Calculated properties

Compound; System; Functional; Remark; Dipole moment change per cell upon adsorption (positive end outward = positive) [e Å]; Zero-point correction to the adsorption energy, ΔE_ZPE [eV]; Harmonic adsorption entropy at 250 °C and 1 bar [J/(mol K)]
dried amorphous SiO2, with strained, exposed Si and 1.4 free OH per nm²; Mo(CO)6 adsorbed, 1.45 nm² cell; r2SCAN+rVV10; "one patch of a glass that a learned potential made; the slab has a lower form"; -0.05; 0.02; -177